DFT results

When the reaction AlCl2* → AlCl* + Cl* (decomposition of an adsorbed fragment; the group's Cl moves to a surface Si atom that is three or more bonds from its site) at neighbouring atoms of two dimers in one row (Si-AlCl2 and Si-Cl) on Si(001)-2×1, otherwise clean (2.36 nm² cell) is calculated with r2SCAN+rVV10 (remark: the surface rearranged as it relaxed), the saddle-point distance R(Cl···Si) of the bond formed in the reaction is 2.14 Å and the saddle-point distance R(Al···Cl) of the bond broken in the reaction is 2.90 Å.